DFT results

Formula & Case & Method & Remark & ²⁷Al isotropic hyperfine coupling constant [MHz] & ²⁷Al anisotropic hyperfine constant b (A∥ = a + 2b) [MHz] \\
\hline
wurtzite AlN & Ir_Al defect, charge -1, spin 3/2, about C3v symmetry, nucleus: Al with 4 N at 1.84 to 1.91 Å, 3.01 Å from the atom with the most spin, mean of 3 alike & PBEsol on HSE06 geometries & the isotropic part lacks core polarization & 5.09 & 0.54 \\